DFT results

compound  symmetry  case  method  C–N separation in the most stable configuration found [Å]
cubic Ir  Fm$\bar{3}$m  pair of carbon and nitrogen interstitials, 108 atoms in the defect-free supercell  DFT-r2SCAN  4.19